Computed values

- dissociation of adsorbed Si₂H₆ into 2 adsorbed SiH₃ on Mo(110) at a Br precoverage of 3.6 nm⁻², slab area 1.12 × 10⁻¹⁴ cm² per cell: harmonic transition-state theory on r2SCAN+rVV10//rev-vdW-DF2 (remark: the same calculation in rev-vdW-DF2 missed its lab check on clean surfaces' barriers; an adsorbed state may be short-lived; only an estimate, as no saddle converged; further bonds break past the saddle) base-10 logarithm of the per-site reverse rate constant in s⁻¹ at 300 °C and unit coverages -9.5
- fragmentation of adsorbed SiBrN(CH₃)₂ into N(CH₃)₂ and SiBr adspecies on Si-terminated t-MoSi₂(112): harmonic transition-state theory on optB88-vdW//rev-vdW-DF2 (remark: the same calculation in rev-vdW-DF2 missed its lab check on barriers; the surface itself rearranges) base-10 logarithm of the per-site reverse rate constant in s⁻¹ at 300 °C and unit coverages 10.7